Computed values

formula	symmetry	case	theory	remark	highest optical phonon frequency at Γ [cm⁻¹]
Mg2SrCs2S4	C2/m, no. 12	(001)-plane biaxial strain: +1.6%, cell clamped out of plane	DFT (r2SCAN)	without LO-TO splitting	382